DFT results

Calculations on a (010)-oriented Te20 Zr19 surface (Pm) with r2SCAN meta-GGA yield a surface energy of 1.00 J/m2. With r2SCAN meta-GGA, we obtain for a (110)-oriented zinc-blende AlAs surface an adsorption energy of Cl by r2SCAN of -0.83 eV. Calculations on Ca8 Co1 Nb1 O39 Rb1 Ta10 Tl3 (P1) with r2SCAN meta-GGA yield a volume of 14.2 Å³/atom. With r2SCAN+rVV10, we obtain for a (10-14)-oriented Cs1 S2 Y1 surface (R-3m) a surface energy of 0.47 J/m2.